First-principles data

derived from diffusion Monte Carlo on cohesion (with LDA's fixed nodes) and from the RPA on formation and cohesion (on r2SCAN's orbitals) run on Li2B2S5 (Cmcm) finished: shortfall of the RPA's cohesive energy = 0.25 eV per atom
derived from diffusion Monte Carlo on cohesion (with LDA's fixed nodes) and from the RPA on formation and cohesion (on r2SCAN's orbitals) run on LiCaN (Pnma) finished: shortfall of the RPA's cohesive energy = 0.16 eV per atom
derived from diffusion Monte Carlo on cohesion (with LDA's fixed nodes) and from the RPA on formation and cohesion (on r2SCAN's orbitals) run on magnesium orthosilicate (Cmc21) finished: shortfall of the RPA's cohesive energy = 0.23 eV per atom
derived from diffusion Monte Carlo on cohesion (with LDA's fixed nodes) and from the RPA on formation and cohesion (on r2SCAN's orbitals) run on P3N3Br3F3 (Cmc21) finished: shortfall of the RPA's cohesive energy = 0.20 eV per atom
derived from diffusion Monte Carlo on cohesion (with LDA's fixed nodes) and from the RPA on formation and cohesion (on r2SCAN's orbitals) run on calcium cyanamide (R-3m) finished: shortfall of the RPA's cohesive energy = 0.31 eV per atom
derived from diffusion Monte Carlo on cohesion (with LDA's fixed nodes) and from the RPA on formation and cohesion (on r2SCAN's orbitals) run on SrLi2SiSe4 (I-42m) finished: shortfall of the RPA's cohesive energy = 0.19 eV per atom
derived from diffusion Monte Carlo on cohesion (with LDA's fixed nodes) and from the RPA on formation and cohesion (on r2SCAN's orbitals) run on double perovskite AlSr2SbO6 finished: shortfall of the RPA's cohesive energy = 0.27 eV per atom
derived from diffusion Monte Carlo on cohesion (with LDA's fixed nodes) and from the RPA on formation and cohesion (on r2SCAN's orbitals) run on As2Te5 (Fdd2) finished: shortfall of the RPA's cohesive energy = 0.07 eV per atom
derived from diffusion Monte Carlo on cohesion (with LDA's fixed nodes) and from the RPA on formation and cohesion (on r2SCAN's orbitals) run on Na2Mg(SO4)2 (P-3) finished: shortfall of the RPA's cohesive energy = 0.22 eV per atom
derived from diffusion Monte Carlo on cohesion (with LDA's fixed nodes) and from the RPA on formation and cohesion (on r2SCAN's orbitals) run on LiHC2O2 (P-1) finished: shortfall of the RPA's cohesive energy = 0.32 eV per atom
derived from diffusion Monte Carlo on cohesion (with LDA's fixed nodes) and from the RPA on formation and cohesion (on r2SCAN's orbitals) run on alpha-calcium fluoride finished: shortfall of the RPA's cohesive energy = 0.26 eV per atom
derived from diffusion Monte Carlo on cohesion (with LDA's fixed nodes) and from the RPA on formation and cohesion (on r2SCAN's orbitals) run on Sr2OI2 (Ibam) finished: shortfall of the RPA's cohesive energy = 0.18 eV per atom
derived from diffusion Monte Carlo on cohesion (with LDA's fixed nodes) and from the RPA on formation and cohesion (on r2SCAN's orbitals) run on Be2Si2As3P (C2) finished: shortfall of the RPA's cohesive energy = 0.13 eV per atom
derived from diffusion Monte Carlo on cohesion (with LDA's fixed nodes) and from the RPA on formation and cohesion (on r2SCAN's orbitals) run on NaSbP2S6 (P21) finished: shortfall of the RPA's cohesive energy = 0.13 eV per atom
derived from diffusion Monte Carlo on cohesion (with LDA's fixed nodes) and from the RPA on formation and cohesion (on r2SCAN's orbitals) run on Ca2SrBaSi2O8 (P-3) finished: shortfall of the RPA's cohesive energy = 0.28 eV per atom
derived from diffusion Monte Carlo on cohesion (with LDA's fixed nodes) and from the RPA on formation and cohesion (on r2SCAN's orbitals) run on Mg2Si2AsP3 (C2) finished: shortfall of the RPA's cohesive energy = 0.15 eV per atom
derived from diffusion Monte Carlo on cohesion (with LDA's fixed nodes) and from the RPA on formation and cohesion (on r2SCAN's orbitals) run on Mg2Si2As3P (C2) finished: shortfall of the RPA's cohesive energy = 0.12 eV per atom
derived from diffusion Monte Carlo on cohesion (with LDA's fixed nodes) and from the RPA on formation and cohesion (on r2SCAN's orbitals) run on SrCl2F8 (I422) finished: shortfall of the RPA's cohesive energy = 0.05 eV per atom
derived from diffusion Monte Carlo on cohesion (with LDA's fixed nodes) and from the RPA on formation and cohesion (on r2SCAN's orbitals) run on AlSiP (R3m) finished: shortfall of the RPA's cohesive energy = 0.15 eV per atom
derived from diffusion Monte Carlo on cohesion (with LDA's fixed nodes) and from the RPA on formation and cohesion (on r2SCAN's orbitals) run on silicon monotelluride (Cmc21) finished: shortfall of the RPA's cohesive energy = 0.19 eV per atom
derived from diffusion Monte Carlo on cohesion (with LDA's fixed nodes) and from the RPA on formation and cohesion (on r2SCAN's orbitals) run on rocksalt barium sulfide finished: shortfall of the RPA's cohesive energy = 0.19 eV per atom
derived from diffusion Monte Carlo on cohesion (with LDA's fixed nodes) and from the RPA on formation and cohesion (on r2SCAN's orbitals) run on BaBS3 (P1) finished: shortfall of the RPA's cohesive energy = 0.22 eV per atom
derived from diffusion Monte Carlo on cohesion (with LDA's fixed nodes) and from the RPA on formation and cohesion (on r2SCAN's orbitals) run on fluorite-type barium fluoride finished: shortfall of the RPA's cohesive energy = 0.19 eV per atom
derived from diffusion Monte Carlo on cohesion (with LDA's fixed nodes) and from the RPA on formation and cohesion (on r2SCAN's orbitals) run on SrMgF4 (C2/c) finished: shortfall of the RPA's cohesive energy = 0.17 eV per atom
derived from diffusion Monte Carlo on cohesion (with LDA's fixed nodes) and from the RPA on formation and cohesion (on r2SCAN's orbitals) run on Li2BF5 (I41/amd) finished: shortfall of the RPA's cohesive energy = 0.30 eV per atom
derived from diffusion Monte Carlo on cohesion (with LDA's fixed nodes) and from the RPA on formation and cohesion (on r2SCAN's orbitals) run on breyite (calcium metasilicate) finished: shortfall of the RPA's cohesive energy = 0.31 eV per atom
derived from diffusion Monte Carlo on cohesion (with LDA's fixed nodes) and from the RPA on formation and cohesion (on r2SCAN's orbitals) run on SrCaMgP2 (Cmc21) finished: shortfall of the RPA's cohesive energy = 0.13 eV per atom
derived from diffusion Monte Carlo on cohesion (with LDA's fixed nodes) and from the RPA on formation and cohesion (on r2SCAN's orbitals) run on Ca4Al2Si2O11 (C2) finished: shortfall of the RPA's cohesive energy = 0.30 eV per atom
derived from diffusion Monte Carlo on cohesion (with LDA's fixed nodes) and from the RPA on formation and cohesion (on r2SCAN's orbitals) run on wurtzite AlN (P63mc) finished: shortfall of the RPA's cohesive energy = 0.22 eV per atom
derived from diffusion Monte Carlo on cohesion (with LDA's fixed nodes) and from the RPA on formation and cohesion (on r2SCAN's orbitals) run on aluminum arsenide finished: shortfall of the RPA's cohesive energy = 0.14 eV per atom
derived from diffusion Monte Carlo on cohesion (with LDA's fixed nodes) and from the RPA on formation and cohesion (on r2SCAN's orbitals) run on arsenic trioxide (P21) finished: shortfall of the RPA's cohesive energy = 0.18 eV per atom
derived from diffusion Monte Carlo on cohesion (with LDA's fixed nodes) and from the RPA on formation and cohesion (on r2SCAN's orbitals) run on Ca5SeS4 (I4/mmm) finished: shortfall of the RPA's cohesive energy = 0.24 eV per atom